formula	symmetry	case	lab value	method	remark	effective mass of electrons [m₀]
NaHCl2	Pnnm	-	-	DFT (LDA)	-	0.41
WMoO4F4	C2/m	-	-	r2SCAN+rVV10	doubtful	0.85
In3ScS6	P2_1/m	-	-	DFT (r2SCAN)	-	1.25
Na2Ba2SeSF2	Imma	-	-	vdW-DF2	-	0.34
Zn3STe2	Imm2	-	-	BEEF-vdW	-	0.11
Mo3S2Se3Te	Cm	sheet, 2 layers	-	rVV10	-	0.60
TeAsCl	P3m1	two-dimensional crystal, 2L	-	MS0	-	0.21
Tl2SeBr6	I4/m	-	-	DFT-PBEsol	-	0.46
HfGe6C7	Imm2	-	-	DFT (r2SCAN)	-	0.38
SnAu2BaSe3S	P1	-	-	hybrid DFT (HSE06)	-	0.37
In2ScYN4	P2_1/m	-	-	HISS	-	0.21
HgSe	Pnma	-	HgSe (zinc blende, F-43m): electron mass = 0.03 m_e	HISS	-	0.17
Fr2Te3	Cmc2_1	-	-	r2SCAN+D4	-	0.40
RbICl6	R-3m	-	-	DFT (r2SCAN)	doubtful	0.64
Tl2Li3Br5	C2/m	-	-	r2SCAN+SOC	-	0.80
SnGeS2Se2	Cm	-	-	DFT (LDA)	doubtful: differences from other cells or methods may come from unequal k-meshes, smearings or other settings	0.35
In2S2Se	R-3m	-	-	r2SCAN+D3(BJ)	-	0.25
SnO2	P63/mmc	-	SnO2 (P42/mnm): electron mass = 0.3 m_e (density-of-states)	hybrid DFT (HSE06)	-	0.30
LiGaSeS	I212121	-	-	DFT-PBEsol	-	0.28
Ga3V2NbF18	P-1	-	-	WC	doubtful	2.78
PbGe3O8	P2	-	-	DFT-PBEsol	-	0.15
GaInSe3	C2/m	-	-	r2SCAN+D3(BJ)	-	0.15
Al2B2P3Sb	R3m	-	-	HLE17	-	0.24
Sn2ZrS5Se	Cm	-	-	rVV10	doubtful: the gap is so narrow that the bands may be inverted	0.69